Al4GaIn3Sb8 (Pm); r²SCAN; directionally averaged hole effective mass (harmonic mean) 0.125 m_0